First-principles data

α-cristobalite SiO$_2$(101) surface with 4.9 single silanols/nm², etch step (*O)2SiCl2 + HCl(g) + H2O(g) → (*O)SiCl3 + *OH + H2O(g) (HCl breaking the Si-O back bond, with H2O as the proton's relay; once the site has reacted with 1 HCl), A$_{cell}$ = 1.63 nm²
functional: r2SCAN+rVV10
zero-point energy correction to the reaction energy from separated reactants to separated products: 0.13 eV

non-crystalline GeS$_2$, reaction S-S + NH3 → S-NH2 + H-S of one molecule with one S-S bond, d(S–S) = 2.06 Å for a single typical bond, attacked S: 1 S, 1 Ge, leaving S: 1 S, 1 Ge, 94° to the bond
functional: r2SCAN+rVV10
remark: a learned potential made the glass; includes a lasting rearrangement of the glass
ZPE(products) − ZPE(free reactant molecule) − ZPE(empty glass): 0.02 eV

fluorine-terminated m-ZrO$_2$($\bar{1}$11) with a F surface density of 18.0 nm⁻², ligand transfer F* + HCOOH → HCOO* + HF, which hands HCOO to a top Zr atom (originally bonded to 5 F and 3 O), 1.33 nm² slab cell
functional: r2SCAN+rVV10
remark: the product has a lower form; the starting site has a lower form; the surface is metastable, as it has a lower form
zero-point energy correction to the reaction energy, from separated reactants to separated products: -0.05 eV

fluorinated β-Ga2O3(010), with 11.6 F per nm², ligand transfer F* + CH3COCl → Cl* + CH3COF, which hands Cl to a top Ga atom (originally bonded to 3 F and 2 O), 1.37 nm² cell
functional: r2SCAN+rVV10
remark: the ligand ends on another atom; the surface is metastable, as it has a lower form
zero-point energy correction to the reaction energy, from separated reactants to separated products: 0.02 eV

amorphous Si3N4 with 4.3 F and 4.3 NH per nm², etch step (*N)3SiF + CF4(g) → (*N)2SiF2 + *N(CF3) (CF4 breaking the Si-N back bond), at the Si that starts bonded to F at 1.58, N at 1.73, N at 1.77 and N at 1.80 Å, whose 1.73 Å bond breaks, 1.16 nm² cell
functional: r2SCAN+rVV10
remark: its edge-sharing tetrahedra may be unusually reactive; one patch of a glass that a learned potential made; one site of one small amorphous model; the surface is metastable, as it has a lower form
zero-point vibrational energy (ZPVE) contribution to the reaction energy from isolated reactants to product: 0.03 eV

Si(111), with one F on each top Si atom, etch step (*Si)2SiF2 + Br2(g) → (*Si)SiBrF2 + *SiBr (Br2 breaking the Si-Si back bond; once the site has reacted with 1 F2), 1.15 nm² cell
functional: r2SCAN+rVV10
remark: an adsorbed atom starts beneath the surface; other bonds change too
zero-point vibrational energy (ZPVE) contribution to the reaction energy from isolated reactants to product: 0.02 eV

NH$_2$- and H-covered AlN(10$\bar{1}$0), each outermost Al bearing one NH$_2$ and each outermost N one H, reaction N-H* + N-Ta(NH2)4* → (N)2Ta(NH2)3* + NH3 (condensation; following N-H* + TaCl5 → N-TaCl4* + HCl and then N-TaCl4* + NH3 → N-TaCl3(NH2)* + HCl and then N-TaCl3(NH2)* + NH3 → N-TaCl2(NH2)2* + HCl and then N-TaCl2(NH2)2* + NH3 → N-TaCl(NH2)3* + HCl and then N-TaCl(NH2)3* + NH3 → N-Ta(NH2)4* + HCl; the grafted Ta is bonded to one N of the surface), in-plane supercell area 0.93 nm²
functional: r2SCAN+rVV10
remark: a surface group had already gained or lost an atom, unlike in the equation; the initial surface has a lower form; the starting fragment isn't quite the equation's
ZPE contribution to the reaction energy, taken to the separated products: -0.04 eV

otherwise clean Si(001)-2×1, with one C atom just under the site, reaction BH2* → BH* + H* (decomposition of an adsorbed fragment; the group's H moves to a surface Si atom that is three or more bonds from its site, and its B atom bonds to a surface Si atom that is two bonds from its site) at the two atoms of one dimer (Si-BH2 and Si-H), 2.36 nm² cell
functional: r2SCAN+rVV10
remark: a further reaction gives a lower product; the surface rearranged as it relaxed
zero-point vibrational energy (ZPVE) correction to the reaction energy: -0.02 eV